formula & symmetry & system & measured & functional & result \\
\hline
honeycomb sodium iridate & - & - & - & r2SCAN+D4 & ΔH$_f$ -1.39 eV atom⁻¹ \\
ZnAs2 & P21/c & on the r2SCAN structure & band gap = 0.9 eV (298 K) & QSGW & calculated minimum vertical gap between the valence and conduction bands 1.22 eV \\